Si2H6 on CH3-terminated Si(111), all top-layer Si dangling bonds capped by CH3, coverage 0.87 per nm², intact by r2SCAN+rVV10 → nearest nonbonded approach of adsorbate Si to surface H 3.06 angstrom, largest Si-Si bond length change upon adsorption 0.014 angstrom, maximum adsorption-induced Si–H bond length change 0.001 angstrom
m-HfO2, Rh at the Hf position (RhHf), charge -2, spin 1/2, about C1 symmetry, nucleus: Hf with 7 O at 1.98 to 2.25 Å, 3.25 Å from the atom with the most spin by DD-PBE0 on HSE06 geometries (remark: hardly checked against measurements for such a metal; the isotropic part lacks core polarization) → isotropic hyperfine coupling constant of ¹⁷⁷Hf -3.26 MHz, ¹⁷⁷Hf anisotropic hyperfine parameter b (A∥ = a + 2b) -0.18 MHz
amorphous gallium-zinc oxide (5:1 Ga:Zn), Ga atom (bonded to 4 O at 1.79 to 1.89 Å) (the higher in coupling of 2 such), defect-free, quenched sample 6 by DFT (r2SCAN) (remark: such values missed their lab check; a learned potential made the glass) → ⁷¹Ga quadrupolar coupling constant C_Q -9.9 MHz, asymmetry parameter of the nuclear quadrupole interaction 0.83
amorphous mixed oxide of indium, gallium and zinc in the atomic proportions 1:4:1, Ga atom (bonded to 4 O; 3.38 Å from the defect) at interstitial H (charge -1; as a hydroxyl; nearest metals Ga at 2.4 Å, In at 2.7 Å, Ga at 3.0 Å, Ga at 3.3 Å and Ga at 3.4 Å) by DFT (r2SCAN) (remark: not checked against measurements; a learned potential made the glass; metals trap two of the electrons, and in HSE06 such forms are almost never as stable as charge +1; includes a lasting rearrangement of the glass; without the cell's charged background, about 0.2 eV higher per unit of positive charge; with the core hole its sign may differ) → initial-state contribution to the Ga 1s binding energy shift from the average over Ga atoms in the defect-free film 0.00 eV, Ga 1s binding energy shift without final-state effects, relative to the same atom in the absence of the defect 0.12 eV
RuSi (space group Pm-3m), Be diffusion by exchange with a vacancy, on Si's site, paired with a vacancy of Si by DFT (r2SCAN) (remark: not checked against measurements; activation energies built on it missed their lab check) → migration barrier in all three dimensions 2.08 eV, energy of the highest solute–vacancy exchange transition state above the lowest-energy solute–vacancy pair 1.34 eV
an O vacancy with added NH near the interface of nitrided SiO2 on the polar faces of 4H-SiC, 0.9 Å into the amorphous SiO2 from interface 1, the Si face, (0001), of 4H-SiC against nitrided SiO2 by hybrid DFT (HSE06) (remark: one site in one model; the passivant doesn't stay bonded at the defect) → integrated spin density in charge state 0 0.00 Bohr magnetons
non-crystalline Al2O3 layer over a non-crystalline InGa3Zn2O8 underlayer, O atom (bonded to 1 Al at 1.76 Å, 1 Zn at 2.00 Å and 1 In at 2.11 Å; 2.4 Å from the defect's centre; 1.8 Å into the amorphous InGa3Zn2O8 from the interface) at N on O's site with added H (charge +4; spin moment 2 μB; 0.4 Å into the amorphous InGa3Zn2O8 from the interface) in a stack by PBEsol ΔSCF on HSE06 geometries (remark: atoms' shifts narrowly missed their lab check; one small model of the interface; includes a wider rearrangement of the stack; an unsure alignment) → initial-state contribution to the O 1s core-level shift relative to the mean line position inside defect-free amorphous InGa3Zn2O8 -0.10 eV, O 1s binding energy shift arising from final-state effects, relative to the average line inside the amorphous InGa3Zn2O8 in the absence of the defect 0.10 eV
gas-phase reaction of IrCl(CO)3 with CH3CH(CH3)OH to form Ir(CH3CH(CH3)O)(CO)3 by proton transfer and HCl elimination by collision-limit rate theory on ωB97M-V//ωB97X-D3(BJ) (remark: this method missed its lab check on rates; no saddle was found, and the real rate may be far lower) → log10 P_rxn per collision (upper limit, 100 °C, high-P limit) -13.8, log10 P_rxn per collision (upper limit, 200 °C, high-P limit) -11.3, log10 P_rxn per collision (upper limit, 300 °C, high-P limit) -9.6, log10 P_rxn per collision (upper limit, 400 °C, high-P limit) -8.4